Simulation summary

When ordered Ta3Sn0.5Ge0.5 (Pm-3) is calculated with r2SCAN, the total magnetic moment per atom is 0.0 μB/atom. We ran r2SCAN+rVV10 on TiNbMoSb2Te5 (Cm) and found that its total magnetic moment per atom is 0.0 μB/atom. We ran r2SCAN+D4 on ThPo4Te (Cmcm) and found that its total magnetic moment per atom is 0.0 μB/atom. When CaMgZn4Al4Ge4 (P-3m1) is calculated with r2SCAN, the total magnetic moment per atom is 0.0 μB/atom. When MnSi4Te2 (P-3m1) is calculated with r2SCAN+rVV10, the total magnetic moment per atom is 0.0 μB/atom. When La2MgPd (Fm-3m) is calculated with r2SCAN, the total magnetic moment per atom is 0.0 μB/atom. When ordered Hf0.5Ti0.5B (Pmc21) is calculated with r2SCAN, the total magnetic moment per atom is 0.0 μB/atom. We ran r2SCAN on LuHfB4 (P6/mmm) and found that its total magnetic moment per atom is 0.0 μB/atom. We ran r2SCAN+rVV10 on Y2Sn3Te6 (C2/m) and found that its total magnetic moment per atom is 0.0 μB/atom. We ran PBEsol on Ni3GaGe2 (P6/mmm) and found that its total magnetic moment per atom is 0.0 μB/atom. When LaNi2P2 (I4/mmm) is calculated with r2SCAN, the total magnetic moment per atom is 0.0 μB/atom. We ran r2SCAN+rVV10 on Nd(NO3)(OH)2 (P-1) (remark: 4f moments left out) and found that its total magnetic moment per atom is 0.0 μB/atom. When HgAl2SiP4 (I-42m) is calculated with HSE06, the total magnetic moment per atom is 0.0 μB/atom. We ran r2SCAN+U on Mg2VWO6 (P1) and found that its total magnetic moment per atom is 0.0 μB/atom. When Pb6SiO8 (P31c) is calculated with r2SCAN, the total magnetic moment per atom is 0.0 μB/atom. When lutetium oxysulfate (C2/c) is calculated with r2SCAN, the total magnetic moment per atom is 0.0 μB/atom.